First-principles data

crystal; space group; theory; result
yttrium platinum antimonide (YPt8Sb2); C2/m; r²SCAN; "Y 4d orbital occupancy per atom 1.9; occupied Y 4d band center relative to the Fermi level -3.22 eV; Pt 5d orbital occupancy per atom 9.0; occupied Pt 5d band center relative to the Fermi level -3.42 eV; Sb 5s orbital occupancy per atom 1.5; occupied Sb 5s band center relative to the Fermi level -10.78 eV"
cadmium zinc oxide (CdZnO2); P3m1; r²SCAN; "Cd 4d orbital occupancy per atom 9.9; occupied Cd 4d band centre relative to the VBM -6.78 eV; Zn 3d orbital occupancy per atom 9.9; occupied Zn 3d band centre relative to the VBM -5.06 eV; O 2p orbital occupancy per atom 5.3; occupied O 2p band centre relative to the VBM -2.58 eV"
Sr-Sc-Pd compound SrScPd2; P4/mmm; r²SCAN; "Sc 3d orbital occupancy per atom 1.7; occupied Sc 3d band center relative to the Fermi level -2.45 eV; Pd 4d orbital occupancy per atom 9.5; occupied Pd 4d band center relative to the Fermi level -3.22 eV"
niobium rhodium phosphide (NbRhP2); Pnma; r²SCAN; "Nb 4d orbital occupancy per atom 4.4; occupied Nb 4d band center relative to the Fermi level -3.09 eV; Rh 4d orbital occupancy per atom 8.3; occupied Rh 4d band center relative to the Fermi level -3.23 eV; P 3p orbital occupancy per atom 3.4; occupied P 3p band center relative to the Fermi level -4.39 eV"
C5H4N4S; Ibam; r2SCAN+rVV10; "C 2p orbital occupancy per atom 2.4; occupied C 2p band centre relative to the VBM -5.84 eV; H 1s orbital occupancy per atom 0.6; occupied H 1s band centre relative to the VBM -7.53 eV; N 2p orbital occupancy per atom 3.4; occupied N 2p band centre relative to the VBM -5.43 eV"
C9H12N4O3; P-1; r2SCAN+rVV10; "N 2p orbital occupancy per atom 3.6; occupied N 2p band centre relative to the VBM -5.57 eV"
K2Na3OsO6; C2/m; r²SCAN; "K 3p orbital occupancy per atom 5.9; occupied K 3p band centre relative to the VBM -13.20 eV; Os 5d orbital occupancy per atom 4.8; occupied Os 5d band centre relative to the VBM -6.18 eV; O 2p orbital occupancy per atom 5.0; occupied O 2p band centre relative to the VBM -3.18 eV"
La-Zn-Ga compound La6ZnGa5; Immm; r²SCAN; "La 5d orbital occupancy per atom 2.2; occupied La 5d band center relative to the Fermi level -1.79 eV; La 4f orbital occupancy per atom 0.2; occupied La 4f band center relative to the Fermi level -0.92 eV; Zn 3d orbital occupancy per atom 9.9; occupied Zn 3d band center relative to the Fermi level -7.19 eV"